Intact adsorbed SiH(NMe2)3 on fluorinated monoclinic HfO2(-111) surface (18.3 F/nm²) (surface coverage 0.76 nm⁻²) was studied in r2SCAN on r2SCAN+rVV10 geometries (remark: the surface is metastable, as it has a lower form; a bond of the surface opens), where its adsorbate-induced VL shift vs. the surface before adsorption equals -2.87 eV. Within r2SCAN on r2SCAN+rVV10 geometries, reacted Hf(NEt2)4 (turned into C16H41HfN4 (with H from the slab, on O)) on Si(100)-(2×1) with every dimer capped by one OH and one H, the OH groups aligned on one side of the row (surface coverage 0.42 nm⁻²) (remark: the surface is metastable, as it has a lower form; other products may be lower) is found to have an adsorbate-induced VL shift vs. the surface before adsorption of -0.33 eV. Reacted CF2 (turned into CF3 (with F from the slab, on Si)) on α-cristobalite SiO2(101) surface with 4.9 F atoms per nm² (surface coverage 0.61 nm⁻²) was studied in r2SCAN on r2SCAN+rVV10 geometries (remark: other products may be lower), where its adsorbate-induced VL shift vs. the surface before adsorption equals 0.09 eV. The adsorbed product of the step N-Si(SiCl3)Cl2* + H → N-Si(SiCl3)Cl* + HCl (earlier: Si2Cl6 binds at N-H and loses Cl as HCl; SiCl3 = trichlorosilyl) on β-Si3N4(0001) with 6.0 NH2 and 6.0 NH per nm² (coverage 0.67 per nm²) was studied in r2SCAN on r2SCAN+rVV10 geometries (remark: the product may have lower forms), where its adsorbate-induced VL shift vs. the surface before adsorption equals 0.78 eV. Within r2SCAN on r2SCAN+rVV10 geometries, reacted CO (inserted into a surface Ge-Si bond) on Si0.5Ge0.5(100) with every Si–Ge dimer saturated by OH (on Si) and H (on Ge), adjacent dimers in a row oppositely oriented (surface coverage 0.82 nm⁻²) (remark: one random arrangement of the alloy; other products may be lower) is found to have an adsorbate-induced VL shift vs. the surface before adsorption of 0.24 eV. Within r2SCAN on r2SCAN+rVV10 geometries, intact adsorbed ClF3 on hydroxylated anatase TiO2(001) slab with 4.7 terminally bound OH per nm² of surface (surface coverage 0.78 nm⁻²) (remark: the real surface's full reconstruction is left out; partly dissociated, with a bond stretched by over 18%) is found to have an adsorbate-induced VL shift vs. the surface before adsorption of 0.13 eV. The adsorbed product of the step O-GaMe2* + O3 → O-GaMe(OOOMe)* (earlier: GaMe3 binds at O-H and loses Me as CH4) on hydroxylated β-Ga2O3(010), with 5.8 terminal OH and 5.8 bridging OH per nm² (coverage 0.73 per nm²) was studied in r2SCAN on r2SCAN+rVV10 geometries (remark: the product may have lower forms), where its adsorbate-induced VL shift vs. the surface before adsorption equals -0.28 eV.